Computed values

Crystal  Space group  System  Functional  Remark  γ_surf [J/m2]
Al5Ag3S9 (11-1)  C2  -  r2SCAN+rVV10  -  0.7
Zr2ScCsN4 (0001)  P63/mmc  -  r2SCAN+rVV10  may be polar  2.0
copper aluminium disulphide (110)  Pna21  -  r2SCAN+rVV10  -  0.8
Ta3Fe4AlSb2  Imm2  (100) surface, no spin  r²SCAN  -  2.4